DFT results

Task: estimate the LAK result for VSn (P2<sub>1</sub>3).
Answer: formation energy per atom 0.22 eV atom⁻¹

Q: What does HISS give for NaYSSe (R3m) (remark: without LO-TO splitting)?
A: The ω<sub>max</sub>(Γ) is 270 cm-1.

Task: estimate the HSE06 result for GeSi2 (Imma) (at 6 GPa).
Answer: theoretical minimum direct band gap 1.480 eV

Task: estimate the revTPSS result for La<sub>2</sub>Pt<sub>2</sub>SbP (P3m1) (remark: doubtful: it includes the strain energy of another functional's geometry).
Answer: formation energy per atom -1.20 eV atom⁻¹

Task: estimate the rVV10 result for Sn<sub>2</sub>BiSbSe<sub>5</sub> (R3m).
Answer: cell volume per atom 29.7 Å^3/atom

Q: What does HSE06 give for BeZn<sub>4</sub>S<sub>3</sub>Te<sub>2</sub> (R3m) ((10-10) in-plane biaxial strain of -2%)?
A: The unit-cell edge length c is 47.97 Å, the mass per unit volume is 4.726 g/cm^3, the average distance from each atom to its closest neighbor is 2.359 Å, the min. Zn–1NN distance is 2.301 Å, the longest center-to-vertex distance in the Zn coordination polyhedron is 2.577 Å and the lattice strain perpendicular to the (10-10) planes is 2.140 %.

Task: estimate the GGA-PBEsol result for Mo<sub>2</sub>Si (I4/mmm).
Answer: DOS within ~0.2 eV of E<sub>F</sub> 0.606 states/eV per atom, average v<sub>F</sub> 4.293 10⁵ m/s, Drude plasma energy ħω_p averaged over directions 4.993 eV, Drude plasma frequency for light polarized in the basal plane 5.008 eV, Drude plasma frequency for light polarized along c 4.963 eV and direction-averaged ρλ 10.29 10⁻¹⁶ Ω m²

Task: estimate the r²SCAN result for InZr2Ti (P4/mmm).
Answer: mass per unit volume 6.700 g/cm^3, average distance from each atom to its closest neighbor 3.044 Å, a-axis length 3.076 Å, unit-cell edge length c 9.038 Å and average distance from the In site to its 12 nearest neighbors 3.188 Å